[r²SCAN] MgAu2Zn (space group P4/mmm, no. 123): compression modulus = 110 GPa